Within PBEsol on HSE06 geometries, Ba on Hf's site next to N on O's site in monoclinic HfO2 (space group P21/c) (charge +2, spin 1/2, on the O site with 3 Hf at a mean 2.08 Å, about C1 symmetry, nucleus: Hf with 7 O at 2.06 to 2.23 Å and 1 N at 2.67 Å, 2.67 Å from the atom with the most spin) (remark: the isotropic part lacks core polarization) is found to have an isotropic ¹⁷⁷Hf hyperfine coupling a of 14.9 MHz and an axial ¹⁷⁷Hf hyperfine coupling b (A∥ = a + 2b) of 2.38 MHz.